compound, space group, case, functional, remark, result
"Sn_5 on Si(111):CH3, one CH3 per outermost Si atom", -, most stable three-dimensional or standing geometry, r2SCAN+rVV10, -, shortest Sn-Sn distance within the cluster 2.80 Å; shortest distance to a surface H atom 3.13 Å; net Bader charge on the cluster 0.05 e; net Hirshfeld spin moment on the cluster 0.0 μB; adhesion energy against the free cluster frozen in this shape (positive if bound) 0.47 eV
the reaction N2O* → N2* + O* on Ru(0001) precovered with 1.9 (Cp) per nm², -, 1.59 nm² cell, harmonic transition-state theory on r2SCAN+rVV10//rev-vdW-DF2, the same calculation in rev-vdW-DF2 missed its lab check on clean surfaces' barriers, "log10 of the forward rate constant in s⁻¹ (200 °C) 11.5; log10 of the forward rate constant in s⁻¹ (300 °C) 11.8; log10 of the forward rate constant in s⁻¹ (400 °C) 12.0; log10 of the backward rate constant in s⁻¹ (300 °C, per site at unit coverages) -13.2; log10 of the reaction probability per collision from the gas (300 °C, if the layer doesn't block it) 0.0"
Ga-Zn-O in the amorphous phase (Ga:Zn at. ratio 1:1), -, "H atom (neighbours Zn at 1.65 Å (which has 3 O), Zn at 1.72 Å (3 O); nearest O at 2.84 and 2.85 Å) at interstitial H (charge -1; as H on metal; nearest metals Zn at 1.7 Å, Zn at 1.7 Å, Zn at 3.2 Å, Ga at 3.3 Å and Ga at 3.3 Å)", LAK on r2SCAN geometries, "such values missed their lab check, which had only other elements; a learned potential made the glass; usually not the lowest form at this charge", quadrupole coupling C_Q of ²H 0.060 MHz; field-gradient asymmetry η 0.51
the aqueous cleavage of the Si-O bond of Si(NH2)(OH)2-OSiH3 (a cluster model of silicon oxynitride) by HF with H3PO4, -, "3 further explicit waters, etchant at 1 mol/L, its parts already together, associative path", PBE0-D3(BJ)/SMD//B3LYP-D4, this method missed its lab check, "Gibbs energy of the reactant complex relative to the separated reactants (25 °C) -13.3 kJ/mol; Gibbs energy of the first transition state relative to the separated reactants (Si-F forms, 25 °C) 12.3 kJ/mol; Gibbs energy of the intermediate relative to the separated reactants (adduct, 25 °C) -30.2 kJ/mol; Gibbs energy of the second transition state relative to the separated reactants (Si-O breaks and 2 H transfers, 25 °C) 16.8 kJ/mol; Gibbs energy of the product complex relative to the separated reactants (25 °C) 1.6 kJ/mol"
wurtzite Al0.67Sc0.33N(0001) capacitor with short-circuited W(110) electrodes, -, "10 cation planes thick, ordered alloy with zigzag chains of the rarer cation, bcc W strained to fit the film, abrupt single-domain model, at the interface that the polarization points toward", r2SCAN+rVV10, not checked against measurements, areal density of contacts from the film's Sc to the electrode's W 18.1 per nm²; shortest length of contacts from the film's Sc to the electrode's W 2.79 Å; mean length of contacts from the film's Sc to the electrode's W 3.52 Å
o-hafnium dioxide, "Pca21, orthorhombic", "Y-Ta pair (Y_Hf–Ta_Hf), charge +1, spin 1/2, about C1 symmetry, nucleus: O with 2 Hf at 2.11 to 2.15 Å, 1 Y at 2.37 Å and 1 O at 2.38 Å, with the most spin", DD-PBE0 on HSE06 geometries, the electron may be partly the host's own, isotropic ¹⁷O hyperfine coupling a -45.5 MHz; axial ¹⁷O hyperfine coupling b (A∥ = a + 2b) -100 MHz; quadrupole coupling eQVzz/h of ¹⁷O -10.9 MHz; net spin on the atom (in its Voronoi cell) 0.644 electrons
AlN(10-10) with one OH on each surface Al atom and one H on each surface N atom, -, "In atom (bonded to 3 C, and to O of the surface) of intact adsorbed InMe3, surface coverage 1.08 nm⁻²", r2SCAN ΔSCF on r2SCAN+rVV10 geometries, "its lab check passed, but had no case like this; the surface is metastable, as it has a lower form; its calibration, in a metal, may not carry over", "core-level In 3d5/2 binding energy (from the vacuum level of the adsorbate-free surface, calibrated to one measured line) 448.58 eV"
clean rutile TiO2 (110) surface, -, "ordered monolayer of the carboxylic acid C19H38O2 (R-COOH → RCOO* + H*, R = octadecyl, H* on a surface anion), grafting density 2.61 molecules/nm², 1 per simulation cell", rev-vdW-DF2, not checked against measurements; sensitive to the slab's thickness, "reaction energy per molecule (from the uncoated surface and the gas, negative if favourable) -3.09 eV; reaction energy per area (from the uncoated surface and the gas, negative if favourable) -8.1 eV/nm²"
(V_O + F) near the interface of β-Ga2O3(-201) with overlying amorphous SiO2, -, site 1.0 Å deep in the β-Ga2O3 layer from interface 1, hybrid DFT (HSE06), one site in one model, "net spin moment (charge state +1) 0.00 μB; length of the F atom's shortest bond, to Ga (charge state +1) 1.930 Å; intrinsic atomic orbital (IAO) charge of the F atom (charge state +1) -0.43 e"
W substituting for Ni at the Σ5 (310)[001] symmetric tilt grain boundary in CsCl-type NiAl, -, "substituting for Ni 2.0 Å from the boundary plane, one solute atom per 0.78 nm²", DFT (r2SCAN), not checked against measurements, segregation energy from a substitutional site in bulk NiAl (negative if bound) -0.44 eV
hydrogen interstitial defect in amorphous In-Sn-Zn oxide of metal composition In:Sn:Zn = 3:1:2, -, "145-atom supercell, sample 3", HSE06 + transition-state theory with r2SCAN prefactors, "a learned potential made the glass; the activation energy is too high, to judge by measurements on In-Ga-Zn oxides", "activation energy of the defect's diffusivity (charge +1, 100 to 400 °C) 1.11 eV; log10 of the diffusivity's Arrhenius prefactor in cm²/s (charge +1, 100 to 400 °C) -1.3"
aqueous cleavage of the Ga-O bond of [Ga(OH)3-OSi(OH)3]⁻ (a cluster model of a silicate of Ga) by F⁻, -, "3 additional explicit water molecules, 1 M etchant, pathway in which the metal first binds the incoming group", r2SCAN-D4/SMD//B3LYP-D4, "this method missed its lab check; continuum solvation is poor at so high a charge; includes the metal's uptake of water; the metal may hold too few waters; forms with a further bridge, which can be much lower, were left out", Gibbs energy of the product complex relative to the separated reactants (25 °C) 25.0 kJ/mol
GaN (gallium(III) nitride), -, "Cd-Ca pair (Cd_Ga–Ca_Ga), spin state with total moment 0 μB for defect charge 0 and 1 μB for defect charge -1", HISS, "the spin is unsure; may be a broken-symmetry spin state; the carrier's state changes on the way, so the curve is extrapolated; such barriers missed their lab check, and real ones can be far lower", Marcus capture barrier (electron capture at charge 0) 2.34 eV
amorphous indium gallium zinc oxide with an atomic ratio of In:Ga:Zn = 2:3:1, -, "Ga atom (bonded to 4 O; 3.24 Å from the defect) at an O vacancy holding two H (charge +2; as one H on metal and a hydroxyl; the missing O was bonded to 1 In and 2 Ga; nearest metals Ga at 1.8 Å, In at 2.2 Å, Ga at 2.5 Å, Ga at 3.4 Å and Ga at 3.8 Å)", HSE06 on r2SCAN geometries, such values missed their lab check; a learned potential made the glass, quadrupole coupling C_Q of ⁷¹Ga 7.4 MHz
4-atom Mg cluster on the Al(111) surface, -, "putative global minimum, unreacted with the surface", r2SCAN+rVV10, this method missed its lab check, binding energy per atom against isolated adatoms (positive if bound) 0.30 eV; energy per atom relative to the bulk metal 0.28 eV; binding energy per atom against free atoms (positive if bound) 1.53 eV; energy to split into adsorbed clusters of 2 and 2 atoms 0.66 eV
HfZrO4 (HZO), "Pc, monoclinic", "Y-W pair (Y_Hf–W_Hf), polar orthorhombic phase, Hf and Zr in alternate (001) planes, charge 0, spin 1/2, about C1 symmetry, nucleus: O with 1 W at 2.07 Å, 2 Zr at 2.17 to 2.33 Å and 1 Hf at 2.29 Å, 2.07 Å from the atom with the most spin", hybrid DFT (HSE06), -, isotropic ¹⁷O hyperfine coupling a 0.74 MHz; axial ¹⁷O hyperfine coupling b (A∥ = a + 2b) -4.95 MHz; quadrupole coupling eQVzz/h of ¹⁷O -2.16 MHz; field-gradient asymmetry η 0.71; net spin on the atom (in its Voronoi cell) 0.039 electrons; net p spin on the atom (in its PAW sphere) 0.011 electrons